Computed values

Within LAK, a (001)-oriented surface of KSbO2 (No. 15) (11.5 Å slab) is found to have an E_vac − E_CBM of 2.31 eV.